| Compound | Symmetry | Case | Method | Remark | Result |
|---|---|---|---|---|---|
| AsCu4LaP2 | P4/nmm, No. 129 | - | r2SCAN meta-GGA | - | density of states within about 0.4 eV of the Fermi energy 0.168 states/eV per atom |
| Zr3ZnIn2 | P4/mmm | (110) surface, 8.7 Å film | vdW-DF-cx | doubtful: it includes the strain energy of another functional's geometry | surface formation energy 1.65 J/m² |